{"formula": "SiGe2N4", "sg": "P21/m", "xc": "PBEsol", "V/N [Å^3/atom]": 12}
{"formula": "trigonal ReMoS2Te2", "sg": "#156", "case": "bismuth incorporated on the tellurium sublattice (next to 3 Re), 1 in 8", "xc": "optB88-vdW", "near-Fermi-level density of states (DOS, window half-width ≈ 0.4 eV) [states/eV per atom]": 0.321}
{"formula": "orthorhombic ruthenium ditelluride", "case": "(100) slab, 13.4 Å film", "xc": "PET-OMAD-S (machine-learned potential)", "surface energy per unit area [J/m2]": 1.5}
{"formula": "monoclinic HfZrSi2O8", "sg": "#12", "case": "neutral zirconium on the silicon site, 36-atom cell", "xc": "LDA", "computed maximum gap around the Fermi energy [eV]": 2.708, "computed occupied-unoccupied gap [eV]": 2.708}
{"formula": "zinc blende ZnTe", "case": "neutral vacancy on the tellurium sublattice, 32-atom cell, Te-rich", "xc": "MACE-MPA-0 (machine-learned potential)", "formation energy E_f [eV]": 3.1}
{"formula": "zircon-type scandium arsenate", "xc": "LDA", "remark": "doubtful: it includes the strain energy of another functional's geometry", "formation energy [eV per atom]": -2.5}
{"formula": "orthorhombic ThPt2Si2", "sg": "#71", "case": "iron incorporated on the platinum sublattice, under -1.2% of biaxial strain in the (100) plane, 10% Fe", "xc": "PBEsol", "length of lattice vector a [angstrom]": 4.165, "b-axis lattice constant [angstrom]": 4.223, "cell length c [angstrom]": 9.787, "doped-site bond distance d_avg, averaged over the 4 nearest neighbours [angstrom]": 2.364, "per-atom volume change ΔV/V0 [%]": -1.001}
{"formula": "orthorhombic distrontium cuprate (Sr2CuO3)", "sg": "#71", "case": "neutral vacancy on the strontium sublattice, 30-atom cell", "xc": "r2SCAN", "remark": "doubtful: the average over energy may be far from the value at the Fermi level itself, and can even change the other way", "near-Fermi-level density of states (DOS, window half-width ≈ 0.4 eV) [states/eV per atom]": 0.127}
{"formula": "monoclinic gallium telluride", "sg": "#12", "case": "2D sheet, 2 layers", "xc": "PET-OMAD-S+D3(BJ) (machine-learned potential)", "cleavage energy [J/m2]": 0.5}
{"formula": "monoclinic Hf2S2SeTe", "sg": "#6", "case": "2D sheet, 1 layer", "xc": "r2SCAN+D3(BJ)", "computed electronic band gap [eV]": 0.4}
{"formula": "In4GaSb2As3", "sg": "Cm", "xc": "LDA", "mixing energy relative to In4GaSb5 and In4GaAs5 in the Imm2 structure [meV/atom]": 8.852}
{"formula": "tetragonal CuSnO2", "sg": "#99", "case": "2D sheet, 1 layer", "xc": "MACE-MPA-0 (machine-learned potential)", "remark": "doubtful: it includes the strain energy of another functional's geometry", "formation energy [eV per atom]": -1.0}
{"formula": "Hf2CrN3", "sg": "P-3m1", "case": "(10-10) surface, 5.5 Å film", "xc": "MACE-MPA-0 (machine-learned potential)", "surface energy per unit area [J/m2]": 2.3}
{"formula": "3R-TaS2", "sg": "R3m", "case": "sheet, 1 layer", "xc": "PBE+rVV10L", "near-Fermi-level density of states (DOS, window half-width ≈ 0.2 eV) [states/eV per atom]": 0.749}
{"formula": "trigonal Al2Ga2Te2SeS", "sg": "#156", "xc": "PBE+D3(BJ)", "electron effective mass [mₑ]": 0.17}
{"formula": "orthorhombic ZrTi2N3", "sg": "#71", "case": "(010) slab, 6.6 Å film", "xc": "PET-OMAD-S (machine-learned potential)", "surface energy per unit area [J/m2]": 1.3}
{"formula": "trigonal TiSSe", "sg": "#156", "case": "2D sheet, 4 layers", "xc": "vdW-DF", "E_vac − EF [eV]": 5.6}
{"formula": "rhombohedral MnBi2S4", "sg": "#166", "case": "2D sheet, 2 layers", "xc": "WC", "net spin moment [μB per atom]": 0.7}
{"formula": "rock salt magnesium oxide", "case": "(001) slab, 6.3 Å film", "xc": "r2SCAN", "surface energy per unit area [J/m2]": 1.1, "lab value": "surface energy 1.2 J/m² ((001) face, extrapolated to 0 K)"}
{"formula": "monoclinic SnGe2N4", "sg": "#11", "case": "(010) slab, 6.4 Å film", "xc": "PBEsol", "remark": "doubtful: it includes the strain energy of another functional's geometry", "surface energy per unit area [J/m2]": 1.8}
{"formula": "chalcopyrite cadmium germanium phosphide", "sg": "#122", "case": "(110) slab, 8.1 Å film", "xc": "r2SCAN", "surface energy per unit area [J/m2]": 0.7}
{"formula": "monoclinic SnGeSb4Se8", "sg": "#12", "case": "2D sheet, 1 layer", "xc": "PET-MAD-S 1.6 (machine-learned potential)", "remark": "doubtful: it includes the strain energy of another functional's geometry", "cleavage energy [J/m2]": 0.1}
{"formula": "monoclinic Tl2ZnICl3", "sg": "#4", "xc": "SCAN", "remark": "doubtful: it includes the strain energy of another functional's geometry", "formation energy [eV per atom]": -1.1}
{"formula": "tetragonal LiMnNbO4", "sg": "#95", "case": "fluorine incorporated on the oxygen sublattice (site 1 of 2), 1 in 16", "xc": "PBE", "length of lattice vector a [angstrom]": 6.165, "cell length c [angstrom]": 8.689, "mean dopant–nearest-neighbour distance [angstrom]": 2.042, "per-atom volume change ΔV/V0 [%]": 0.282}
{"formula": "trigonal Al3N2P", "sg": "#156", "xc": "PBE", "formation energy [eV per atom]": -0.8}
{"formula": "orthorhombic BaSbBr", "sg": "#43", "case": "(010) slab, 5.1 Å film", "xc": "PBEsol", "IP [eV]": 3.6}
{"formula": "PtPdSe2S2", "sg": "Pc", "xc": "rev-vdW-DF2", "length of lattice vector a [angstrom]": 5.739, "b-axis lattice constant [angstrom]": 7.800, "cell length c [angstrom]": 5.628, "ρ [g/cm³]": 6.902, "mean nearest-neighbor separation [angstrom]": 2.308, "cell angle beta (conventional cell) [degrees]": 90.08}
{"formula": "MnPtSb", "sg": "F-43m", "case": "(110) surface, 10.9 Å film", "xc": "PBE", "near-Fermi-level density of states (DOS, window half-width ≈ 0.2 eV) [states/eV per atom]": 0.368, "spin polarization ratio near the Fermi energy [%]": 53.47, "maximum site-projected spin moment [μB]": 3.838}
{"formula": "monoclinic NaMgBO3", "sg": "#15", "case": "germanium incorporated on the boron sublattice, 25% Ge", "xc": "PBE0@PBE", "computed maximum gap around the Fermi energy [eV]": 2.752, "computed occupied-unoccupied gap [eV]": 2.341, "total spin magnetic moment of the cell [μB]": 1, "maximum site-projected spin moment [μB]": 0.147}
{"formula": "monoclinic indium monoselenide", "case": "2D sheet, 2 layers", "xc": "LDA", "computed lowest direct bandgap [eV]": 1.589, "lab value": "bulk InSe (hexagonal layered): smallest direct gap 1.4 eV"}
{"formula": "trigonal TiMoN2", "sg": "#164", "case": "neutral vacancy on the molybdenum sublattice, 36-atom cell, from the pure elements", "xc": "LDA", "formation energy E_f [eV]": 2.9}
{"formula": "KNaH2SeS", "sg": "Pm", "xc": "PBE", "electron effective mass [mₑ]": 0.37}